Calculated properties

* bcc Sn [Im-3m]: GFN1-xTB (tight binding) energy referenced to the white-tin (A5) structure -475.0 meV atom⁻¹